With HSE06, we obtain for an O vacancy near the interface of monoclinic HfO2(001) on amorphous SiO2 (5.9 Å into the monoclinic HfO2 from interface 1, at a site bonded to 3 Hf) (remark: one site in one model; this method missed its lab check) a VBM-referenced vertical level of monoclinic HfO2, charge 0 to -1 of 6.09 eV, a Franck-Condon shift in the final state of the 0 → -1 charge transition of 0.67 eV, a VBM-referenced vertical level of monoclinic HfO2, charge -1 to 0 of 4.60 eV, a Franck-Condon shift in the final state of the -1 → 0 charge transition of 0.83 eV and a configuration coordinate displacement ΔQ for the 0/-1 transition of 2.5 amu^½ Å.